Computed values

| Formula | Method | Remark | Energy change on dissociation at 0 K [eV] |
|---|---|---|---|
| gas-phase dissociation Ni(MeCp)(OH)⁻ → Ni(OH)⁻ + MeCp | ωB97M-V//ωB97X-D3(BJ) | not checked against measurements; the double hybrid and the other functionals disagree; a ground state's spin is unsure | 3.39 |
| reaction AsOF⁺(g) → AsO⁺(g) + F(g) | ωB97M-V//ωB97X-D3(BJ) | not checked against measurements | 1.93 |